Simulation summary

r2SCAN meta-GGA run on orthorhombic lanthanum titanium trioxide (100) surface in No. 62, 8.4 Å thick film finished: surface energy = 1.28 J/m2
DFT (PBEsol) run on BaBiF2Sr (100) surface in No. 107, 8.2 Å thick film finished: surface energy = 0.60 J/m2
PBEsol+U run on CaF6Mn (001) surface in No. 225, 4.0 Å thick film (remark: doubtful: it includes the strain energy of another functional's geometry) finished: surface energy = 0.42 J/m2
HSE06 hybrid DFT run on Au2Ag6Sb in Immm, (010) surface, 17.4 Å film (remark: doubtful: it includes the strain energy of another functional's geometry) finished: surface energy = 0.84 J/m2
r2SCAN meta-GGA run on Al3Cu3Ni2 (10-10) surface in No. 189, 11.2 Å thick film finished: surface energy = 2.03 J/m2
DFT-LDA run on Ir2PdSi2 in P4/mbm, (100) surface, 14.0 Å film (remark: doubtful: it includes the strain energy of another functional's geometry) finished: surface energy = 2.45 J/m2
DFT (PBEsol) run on Mg3Hf2 in R-3m, (11-20) surface, 7.9 Å film finished: surface energy = 1.34 J/m2
DFT (PBEsol) run on CuGeSr (110) surface in No. 109, 7.6 Å thick film finished: surface energy = 0.91 J/m2
r2SCAN meta-GGA run on AlPdSr2 (11-20) surface in No. 160, 4.4 Å thick film finished: surface energy = 0.61 J/m2
vdW-DF-cx run on Co2Cu3Ni (11-20) surface in No. 156, 6.2 Å thick film (remark: doubtful: it includes the strain energy of another functional's geometry) finished: surface energy = 2.72 J/m2
DFT-LDA run on GaMg3 (111) surface in No. 221, 7.5 Å thick film (remark: doubtful: it includes the strain energy of another functional's geometry) finished: surface energy = 0.71 J/m2
SevenNet-l3i5 (machine-learned potential) run on HfN3Y2 (11-20) surface in No. 164, 10.0 Å thick film finished: surface energy = 1.72 J/m2
DFT (PBEsol) run on MoN2Zn (11-20) surface in No. 186, 7.2 Å thick film finished: surface energy = 2.71 J/m2
LDA+SOC run on dihafnium nitride (Hf2N) in No. 58, (001) face, 4.8 Å thick film (remark: doubtful: it includes the strain energy of another functional's geometry) finished: surface energy = 2.65 J/m2
MACE-MPA-0 (machine-learned potential) run on stishovite (silica), (100) face, 4.2 Å thick film finished: surface energy = 0.96 J/m2; vs measured: SiO2 (amorphous): mean surface energy = 0.259 J/m² (296 K, heat of solution)
HSE06 hybrid DFT run on Al4PdSi (11-20) surface in No. 166, 8.5 Å thick film (remark: doubtful: it includes the strain energy of another functional's geometry) finished: surface energy = 1.06 J/m2
r2SCAN meta-GGA run on AsBiHf4P2 (11-20) surface in No. 187, 9.3 Å thick film finished: surface energy = 1.64 J/m2
MACE-MPA-0 (machine-learned potential) run on AgMo5 (100) surface in No. 10, 10.7 Å thick film finished: surface energy = 2.50 J/m2
r2SCAN meta-GGA run on YbNi4As2 in P42/mnm, (001) surface, 5.5 Å film finished: surface energy = 1.64 J/m2
HSE06 hybrid DFT run on ordered Mg0.25Zn0.75S0.25Se0.75 (010) surface in No. 8, 8.0 Å thick film finished: surface energy = 0.37 J/m2
optPBE-vdW run on iridium monosilicide (IrSi) in No. 14, (100) face, 8.4 Å thick film finished: surface energy = 1.68 J/m2
HSE06 hybrid DFT run on CaNiGe in P4/nmm, (100) surface, 10.3 Å film (remark: doubtful: it includes the strain energy of another functional's geometry) finished: surface energy = 0.92 J/m2
DFT-LDA run on B2CoNb (010) surface in No. 62, 6.3 Å thick film (remark: doubtful: it includes the strain energy of another functional's geometry) finished: surface energy = 3.89 J/m2
HSEsol run on Cu2PdTi2 (110) surface in No. 129, 6.7 Å thick film (remark: doubtful: it includes the strain energy of another functional's geometry) finished: surface energy = 2.02 J/m2